AgPt3 in P4/mmm by r²SCAN → Pt 5d projected DOS at the Fermi level (states/eV per Pt atom) 1.18, Ag 4d projected DOS at the Fermi level (states/eV per Ag atom) 0.12
Rh3Sc4 in R-3m by r²SCAN → Sc 3d projected DOS at the Fermi level (states/eV per Sc atom) 0.68, Rh 4d projected DOS at the Fermi level (states/eV per Rh atom) 0.12
PtCoNb2 in P4/mmm by r²SCAN → Nb 4d projected DOS at the Fermi level (states/eV per Nb atom) 0.97, Co 3d projected DOS at the Fermi level (states/eV per Co atom) 0.52, Pt 5d projected DOS at the Fermi level (states/eV per Pt atom) 0.29
Au4Sr2Ba in I-42d by r²SCAN → Ba 5d projected DOS at the Fermi level (states/eV per Ba atom) 0.58, Sr 4d projected DOS at the Fermi level (states/eV per Sr atom) 0.43, Au 5d projected DOS at the Fermi level (states/eV per Au atom) 0.024